Compound & Space group & Case & Theory & Result & experiment \\
\hline
tetragonal AgCo2Al3 & No. 123 & - & PBEsol & atomic volume 13 A^3/atom & - \\
BaCa2SeO6 & R-3 & +2% biaxial strain in the (0001) plane & r²SCAN & strain perpendicular to the (0001) plane -1.042 % & - \\
cubic BeTe (beryllium telluride) & No. 216 & +0.75% [001] uniaxial strain & N12-SX & calculated direct band gap 4.407 eV & unstrained BeTe (F-43m): smallest direct gap 4.1 eV (298 K) \\
monoclinic Mg2V2O7 (magnesium pyrovanadate) & No. 12 & in the unit cell of Cd2V2O7 & HSE06 & calculated electronic band gap 4.2 eV & - \\